DFT results

Calculations on the band of the rock of GeH3 bonded to Ge (mixed with the rock of GeH3 bonded to Si; 2 modes per cell) at the reacting site after the step Ge2H6(g) → GeH3* + GeH3* (at neighbouring atoms of two dimers in one row (bare Si and bare Ge)) on otherwise hydrogen-saturated 2×1 silicon (001) surface (2.4 nm² cell) with rev-vdW-DF2 (remark: not checked against measurements; the product may have lower forms) yield an out-of-plane IR intensity per cell of 1.3 km/mol.

With PBEsol, we obtain for the band of the Si-O stretch of OH bonded to Si (mixed with the motion of the slab's own bonds; bend of OH bonded to Si; the higher in wavenumber of 2 such; one mode per cell) at the reacting site after the step O-H* + SiPh(OMe)3 → O-SiPh(OMe)2* + MeOH on (101) surface of α-cristobalite SiO2 with 4.9 Q³ silanols/nm² (1.6 nm² cell) (remark: not checked against measurements; the product may have lower forms; rough, from few k-points) an infrared band strength per cell, summed over the two in-plane axes of 42 km/mol.

With PBEsol, we obtain for the band of the symmetric Si-C stretch of CH3 bonded to Si (mixed with the rock of CH3 bonded to Si; 2 modes per cell) at the reacting site after the step N-H* + SiMe3(NMe2) → N-SiMe2(NMe2)* + CH4 on β-Si3N4(0001) with 6.0 NH2 and 6.0 NH per nm² (1.5 nm² cell) (remark: not checked against measurements; the product may have lower forms; rough, from few k-points) an infrared band strength per cell, summed over the two in-plane axes of 53 km/mol.